Formula; Space group; Case; Theory; Result
BePt; P4/mmm; -; r2SCAN meta-GGA; formation energy -0.77 eV atom⁻¹
Zr2MoO6; P-1; no spin; r2SCAN meta-GGA; "D_calc 5.62 g/cm³; cohesive energy Ec 6.84 eV atom⁻¹; total density of states (TDOS) at EF 0.065 per eV per atom"